Simulation summary

wurtzite AlN doped with 8.33% Lu on the cation sites, cell and ions relaxed to zero stress, one Al44Lu4N48 SQS cell, single ferroelectric domain by HSE06 (remark: not checked against measurements) => piezoelectric constant e33 1.73 C/m², piezoelectric constant e31 -0.65 C/m², piezoelectric constant e15 -0.31 C/m², piezoelectric constant e31,f of a clamped film -1.28 C/m²
polar orthorhombic (Pca21) ZrO2 with Sr on 3.12% of the cation sites and compensating vacancies on 1.56% of the O sites, (111) film at -1% biaxial strain, one quasi-random Zr31SrO63 cell, single domain, axis 1 the long one and 3 along the polarization as counted from fluorite by LDA (remark: not checked against measurements) => piezoelectric constant e33 -2.10 C/m², piezoelectric constant e31 -0.94 C/m², piezoelectric constant e32 -1.95 C/m², piezoelectric constant e15 -0.12 C/m², piezoelectric constant e24 0.71 C/m²
AlN (wurtzite), Mg content 4.17% and Ta content 2.08% of cation sites, cell and ions relaxed to zero stress, one Al45Mg2TaN48 SQS cell, single ferroelectric domain by LDA (remark: not checked against measurements) => piezoelectric constant e33 1.77 C/m², piezoelectric constant e31 -0.67 C/m², piezoelectric constant e15 -0.36 C/m², piezoelectric constant e31,f of a clamped film -1.28 C/m²
GaN (wurtzite), Zn content 4.17% and Ge content 4.17% of cation sites, cell and ions relaxed to zero stress, one Ga44Zn2Ge2N48 SQS cell, single ferroelectric domain by r2SCAN+rVV10 (remark: not checked against measurements) => piezoelectric constant e33 0.78 C/m², piezoelectric constant e31 -0.44 C/m², piezoelectric constant e15 -0.31 C/m², piezoelectric constant e31,f of a clamped film -0.63 C/m²
polar o-ZrO2 with 6.25% of the cations replaced by Lu and 1.56% of the O sites left vacant as compensation, biaxially strained (-2%) (001) film, one Zr30Lu2O63 special quasi-random supercell, monodomain state, direction 1 the long axis and direction 3 the polar axis, with P measured from fluorite by r2SCAN (remark: not checked against measurements; functionals disagree widely) => piezoelectric constant e33 -0.59 C/m²
polar o-Hf0.5Zr0.5O2 with 9.38% of the cations replaced by Mn and 4.69% of the O sites left vacant as compensation, cell and ions relaxed to zero stress, single Zr15Hf14Mn3O61 SQS cell, single-domain state, 1 along the long axis, 3 along P measured from the fluorite phase by r2SCAN+rVV10 (remark: not checked against measurements) => piezoelectric constant e33 -1.11 C/m², piezoelectric constant e31 -0.22 C/m², piezoelectric constant e32 -1.24 C/m², piezoelectric constant e15 0.13 C/m², piezoelectric constant e24 0.78 C/m²
wurtzite Al0.67Sc0.33N doped with Zn on 6.25% of cation sites and charge-compensated by vacancies on 2.08% of the N sites, cell and ions relaxed to zero stress, one Al29Sc16Zn3N47 SQS cell, single ferroelectric domain by LDA (remark: not checked against measurements) => piezoelectric constant e33 2.82 C/m², piezoelectric constant e31 -0.74 C/m², piezoelectric constant e15 -0.28 C/m², piezoelectric constant e31,f of a clamped film -2.81 C/m²
wurtzite ZnO doped with 33.3% Mg on the cation sites, (0001) film, +2% epitaxial strain, one Zn32Mg16O48 SQS supercell, single-domain state by r2SCAN+rVV10 (remark: not checked against measurements) => piezoelectric constant e33 1.88 C/m², piezoelectric constant e31 -0.57 C/m², piezoelectric constant e15 -0.39 C/m², piezoelectric constant e31,f of a clamped film -1.95 C/m²
wurtzite AlN doped with 4.17% B on the cation sites, (0001) film, +3% epitaxial strain, one Al46B2N48 SQS supercell, single-domain state by r2SCAN (remark: not checked against measurements) => piezoelectric constant e33 2.07 C/m², piezoelectric constant e31 -0.39 C/m², piezoelectric constant e15 -0.01 C/m², piezoelectric constant e31,f of a clamped film -1.10 C/m²
polar o-Hf0.5Zr0.5O2 with 3.12% of the cations replaced by Ba and 1.56% of the O sites left vacant as compensation, biaxially strained (-3%) (111) film, one Zr16Hf15BaO63 special quasi-random supercell, monodomain state, direction 1 the long axis and direction 3 the polar axis, with P measured from fluorite by LDA (remark: not checked against measurements) => piezoelectric constant e33 -2.99 C/m², piezoelectric constant e31 -1.03 C/m², piezoelectric constant e32 -2.22 C/m², piezoelectric constant e15 -0.08 C/m², piezoelectric constant e24 0.75 C/m²
polar orthorhombic (Pca21) ZrO2 with Ga on 6.25% of the cation sites and Nb on 6.25% of the cation sites, stress-free, one quasi-random Zr28Ga2Nb2O64 cell, single domain, axis 1 the long one and 3 along the polarization as counted from fluorite by HSE06 (remark: not checked against measurements) => piezoelectric constant e33 -1.77 C/m², piezoelectric constant e31 -3.08 C/m², piezoelectric constant e32 -2.24 C/m², piezoelectric constant e15 -0.51 C/m², piezoelectric constant e24 0.79 C/m²
polar Pca2₁ phase of Hf0.5Zr0.5O2 with 6.25 cat.% Ge, biaxially strained (-2%) (111) film, one Hf15Zr15Ge2O64 special quasi-random supercell, monodomain state, direction 1 the long axis and direction 3 the polar axis, with P measured from fluorite by PBEsol (remark: not checked against measurements) => piezoelectric constant e33 -2.36 C/m², piezoelectric constant e31 -2.35 C/m², piezoelectric constant e32 -2.35 C/m², piezoelectric constant e15 -0.39 C/m², piezoelectric constant e24 0.98 C/m²
wurtzite AlN with Sc on 33.3% of the cation sites, (0001) film at -3% biaxial strain, one quasi-random Al32Sc16N48 cell, single domain by r2SCAN+rVV10 (remark: not checked against measurements) => piezoelectric constant e33 1.49 C/m², piezoelectric constant e31 -0.79 C/m², piezoelectric constant e15 -0.48 C/m², piezoelectric constant e31,f of a clamped film -1.50 C/m²
GaN (wurtzite), Zn content 4.17% and Ti content 4.17% of cation sites, cell and ions relaxed to zero stress, one Ga44Zn2Ti2N48 SQS cell, single ferroelectric domain by LDA (remark: not checked against measurements) => piezoelectric constant e33 0.84 C/m², piezoelectric constant e31 -0.45 C/m², piezoelectric constant e15 -0.30 C/m², piezoelectric constant e31,f of a clamped film -0.68 C/m²
wurtzite AlN with Mg on 8.33% of the cation sites and Si on 8.33% of the cation sites, (0001) film at -1% biaxial strain, one quasi-random Al40Mg4Si4N48 cell, single domain by r2SCAN (remark: not checked against measurements) => piezoelectric constant e33 1.26 C/m², piezoelectric constant e31 -0.63 C/m², piezoelectric constant e15 -0.37 C/m², piezoelectric constant e31,f of a clamped film -0.97 C/m²
wurtzite GaN doped with 4.17% Sb on the cation sites, cell and ions relaxed to zero stress, one Ga46Sb2N48 SQS cell, single ferroelectric domain by HSE06 (remark: not checked against measurements; functionals disagree widely) => piezoelectric constant e33 0.34 C/m²
polar o-ZrO2 with 12.5% of the cations replaced by Y and 3.12% of the O sites left vacant as compensation, cell and ions relaxed to zero stress, single Zr28Y4O62 SQS cell, single-domain state, 1 along the long axis, 3 along P measured from the fluorite phase by r2SCAN+rVV10 (remark: not checked against measurements; a more distorted form of the stress-free polar phase is lower) => piezoelectric constant e33 -1.02 C/m², piezoelectric constant e31 -0.22 C/m², piezoelectric constant e32 -1.27 C/m², piezoelectric constant e15 0.04 C/m², piezoelectric constant e24 0.79 C/m²
AlN (wurtzite), Ca content 16.7% and Ti content 16.7% of cation sites, (0001) film, +3% epitaxial strain, one Al32Ca8Ti8N48 SQS supercell, single-domain state by LDA (remark: not checked against measurements) => piezoelectric constant e33 2.60 C/m², piezoelectric constant e31 -0.45 C/m², piezoelectric constant e15 -0.15 C/m², piezoelectric constant e31,f of a clamped film -2.25 C/m²
wurtzite Al0.67Sc0.33N doped with 16.7% Y on the cation sites, (0001) film, -1% epitaxial strain, one Al24Sc16Y8N48 SQS supercell, single-domain state by PBEsol (remark: not checked against measurements) => piezoelectric constant e33 2.84 C/m², piezoelectric constant e31 -0.84 C/m², piezoelectric constant e15 -0.30 C/m², piezoelectric constant e31,f of a clamped film -3.15 C/m²
GaN (wurtzite), Li content 12.5% and Zr content 25% of cation sites, cell and ions relaxed to zero stress, one Ga30Zr12Li6N48 SQS cell, single ferroelectric domain by HSE06 (remark: not checked against measurements) => piezoelectric constant e33 2.82 C/m², piezoelectric constant e31 -0.48 C/m², piezoelectric constant e15 -0.18 C/m², piezoelectric constant e31,f of a clamped film -2.29 C/m²
wurtzite GaN doped with 41.7% Sc on the cation sites, (0001) film, +1% epitaxial strain, one Ga28Sc20N48 SQS supercell, single-domain state by LDA (remark: not checked against measurements) => piezoelectric constant e33 2.60 C/m², piezoelectric constant e31 -0.59 C/m², piezoelectric constant e15 -0.21 C/m², piezoelectric constant e31,f of a clamped film -2.63 C/m²
AlN (wurtzite), Ca content 16.7% and Ge content 16.7% of cation sites, cell and ions relaxed to zero stress, one Al32Ca8Ge8N48 SQS cell, single ferroelectric domain by r2SCAN+rVV10 (remark: not checked against measurements) => piezoelectric constant e33 1.16 C/m², piezoelectric constant e31 -0.55 C/m², piezoelectric constant e15 -0.36 C/m², piezoelectric constant e31,f of a clamped film -0.95 C/m²
Y- and F-doped o-HfO2 (Pca2₁), Y on 6.25% of cation sites and F on 3.12% of anion sites, cell and ions relaxed to zero stress, single Hf30Y2O62F2 SQS cell, single-domain state, 1 along the long axis, 3 along P measured from the fluorite phase by PBEsol (remark: not checked against measurements) => piezoelectric constant e33 -1.29 C/m², piezoelectric constant e31 -1.49 C/m², piezoelectric constant e32 -1.37 C/m², piezoelectric constant e15 -0.24 C/m², piezoelectric constant e24 0.65 C/m²
wurtzite AlN with In on 33.3% of the cation sites, (0001) film at +1% biaxial strain, one quasi-random Al32In16N48 cell, single domain by LDA (remark: not checked against measurements) => piezoelectric constant e33 1.53 C/m², piezoelectric constant e31 -0.57 C/m², piezoelectric constant e15 -0.36 C/m², piezoelectric constant e31,f of a clamped film -1.09 C/m²
polar o-Hf0.5Zr0.5O2 with 18.8% of the cations replaced by Fe and 4.69% of the O sites left vacant as compensation, cell and ions relaxed to zero stress, single Hf13Zr13Fe6O61 SQS cell, single-domain state, 1 along the long axis, 3 along P measured from the fluorite phase by PBEsol (remark: not checked against measurements; the gap is narrow, which makes responses unsure; an electronic state is unsure) => piezoelectric constant e33 -1.55 C/m², piezoelectric constant e31 -1.35 C/m², piezoelectric constant e32 -1.44 C/m², piezoelectric constant e15 -0.14 C/m², piezoelectric constant e24 0.55 C/m²
polar Pca2₁ Hf0.5Zr0.5O2 with cation-site fractions of 6.25% Ga and 6.25% Ta, cell and ions relaxed to zero stress, single Hf14Zr14Ga2Ta2O64 SQS cell, single-domain state, 1 along the long axis, 3 along P measured from the fluorite phase by LDA (remark: not checked against measurements) => piezoelectric constant e33 -1.71 C/m², piezoelectric constant e31 -1.76 C/m², piezoelectric constant e32 -1.67 C/m², piezoelectric constant e15 -0.25 C/m², piezoelectric constant e24 0.82 C/m²
yttrium-doped wurtzite AlN, 8.33% of cation sites, column-ordered along the c direction, fully relaxed Al44Y4N48 supercell, single-domain by LDA (remark: not checked against measurements) => piezoelectric constant e33 1.69 C/m², piezoelectric constant e31 -0.68 C/m², piezoelectric constant e15 -0.42 C/m², piezoelectric constant e31,f of a clamped film -1.26 C/m²
polar orthorhombic (Pca21) HfO2 with Gd on 6.25% of the cation sites and Ta on 6.25% of the cation sites, stress-free, one quasi-random Hf28Gd2Ta2O64 cell, single domain, axis 1 the long one and 3 along the polarization as counted from fluorite by LDA (remark: not checked against measurements) => piezoelectric constant e33 -1.54 C/m², piezoelectric constant e31 -1.32 C/m², piezoelectric constant e32 -1.38 C/m², piezoelectric constant e15 -0.15 C/m², piezoelectric constant e24 0.75 C/m²
polar o-Hf0.5Zr0.5O2 with 6.25% of the cations replaced by Gd and 1.56% of the O sites left vacant as compensation, biaxially strained (+1%) (001) film, one Hf15Zr15Gd2O63 special quasi-random supercell, monodomain state, direction 1 the long axis and direction 3 the polar axis, with P measured from fluorite by r2SCAN (remark: not checked against measurements) => piezoelectric constant e33 -1.63 C/m², piezoelectric constant e31 -2.28 C/m², piezoelectric constant e32 -1.74 C/m², piezoelectric constant e15 -0.42 C/m², piezoelectric constant e24 0.55 C/m²
Si-doped Pca21 ZrO2, 12.5% of cation sites, with (100)-layered dopants occupying adjacent cation planes in sequence, fully relaxed Zr28Si4O64 supercell, single-domain, x_1 along the long axis and x_3 along P, with P referenced to fluorite by LDA (remark: not checked against measurements; functionals disagree widely) => piezoelectric constant e33 -2.02 C/m²
AlN (wurtzite), Zn content 8.33% and Hf content 8.33% of cation sites, (0001) film, -2% epitaxial strain, one Al40Zn4Hf4N48 SQS supercell, single-domain state by LDA (remark: not checked against measurements) => piezoelectric constant e33 1.55 C/m², piezoelectric constant e31 -0.83 C/m², piezoelectric constant e15 -0.50 C/m², piezoelectric constant e31,f of a clamped film -1.37 C/m²
Al- and F-doped o-ZrO2 (Pca2₁), Al on 6.25% of cation sites and F on 3.12% of anion sites, cell and ions relaxed to zero stress, single Zr30Al2O62F2 SQS cell, single-domain state, 1 along the long axis, 3 along P measured from the fluorite phase by HSE06 (remark: not checked against measurements) => piezoelectric constant e33 -1.48 C/m², piezoelectric constant e31 -2.43 C/m², piezoelectric constant e32 -1.81 C/m², piezoelectric constant e15 -0.54 C/m², piezoelectric constant e24 0.69 C/m²